crystal, case, method, remark, forward barrier [eV], reaction energy (final less initial state) [eV]
N dangling bond (backed by three Ga) near the interface of Si3N4 on the polar faces of Al0.25Ga0.75N, "0.9 Å into the Al0.25Ga0.75N from interface 2, the N face, (000-1), of Al0.25Ga0.75N against Si3N4, total charge 0, reaction: N• + H2 → N-H + H", HISS, "one path at one site in one model; the released atom ends up bonded, not free; the start is hardly a minimum; not checked against measurements", 0.10, -1.09